First-principles data

[full matrix elements in PBEsol, on HSE06's bands] ordered W0.5Mo0.5SeS in P-6m2, carriers: holes: hole mobility from full matrix elements = 680 cm²/(V s)